Computed values

compound & system & functional & remark & isotropic hyperfine coupling constant of ¹⁷⁷Hf [MHz] & ¹⁷⁷Hf anisotropic hyperfine parameter b (A∥ = a + 2b) [MHz] \\
\hline
m-hafnia & C–Zr defect pair (C_O–Zr_Hf), charge +3, spin 1/2, on the O site with 3 Hf at a mean 2.08 Å, about C1 symmetry, nucleus: Hf with 7 O at 2.07 to 2.20 Å, 2.91 Å from the atom with the most spin & r2SCAN on HSE06 geometries & the isotropic part lacks core polarization & 15.0 & 1.67 \\